Compound	Space group	Functional	Remark	Result
orthorhombic W4TaHf	Cmmm, No. 65	r²SCAN	-	density 17.89 g/cm³; mean distance to the nearest neighbour 2.753 Å; lattice constant a 4.539 Å; lattice constant b 9.857 Å; lattice constant c 4.543 Å; mean distance from the Hf site to its 8 nearest neighbours 2.851 Å
NaLaLiInCl6	R3	r²SCAN	-	density 2.920 g/cm³; mean distance to the nearest neighbour 2.735 Å; lattice constant a 7.227 Å; lattice constant c 18.72 Å; mean distance from In to its 6 nearest neighbours 3.201 Å; mean distance from Li to its 6 nearest neighbours 2.683 Å
rhombohedral Al2Ga3N4Sb	R3m, No. 160	r²SCAN	-	density 5.173 g/cm³; mean distance to the nearest neighbour 1.997 Å; lattice constant a 3.134 Å; lattice constant c 49.91 Å; mean distance from the N site to its 4 nearest neighbours 1.923 Å
tetragonal TaHf3CN3	P4/mmm, No. 123	r²SCAN	-	density 13.91 g/cm³; mean distance to the nearest neighbour 2.238 Å; lattice constant a 3.185 Å; lattice constant c 9.064 Å; mean distance from the Ta site to its 6 nearest neighbours 2.258 Å
tetragonal Sn4YSr	I-4m2, No. 119	r²SCAN	doubtful: two programs disagree under PBEsol	density 5.887 g/cm³
monoclinic InPdAu4	C2/m, No. 12	r²SCAN	-	density 15.91 g/cm³; mean distance to the nearest neighbour 2.868 Å; lattice constant a 5.078 Å; lattice constant b 8.857 Å; lattice constant c 5.003 Å; β of the conventional cell 110.6 °
tetragonal Ni2PdRuGe2	P4mm, No. 99	r²SCAN	-	density 9.899 g/cm³; mean distance to the nearest neighbour 2.394 Å; lattice constant a 3.558 Å; lattice constant c 6.229 Å; mean distance from the Ru site to its 13 nearest neighbours 2.814 Å
InGaSbAs	P3m1	r²SCAN	-	density 5.493 g/cm³; mean distance to the nearest neighbour 2.602 Å; lattice constant a 4.312 Å; lattice constant c 21.47 Å; mean distance from the Sb site to its 4 nearest neighbours 2.729 Å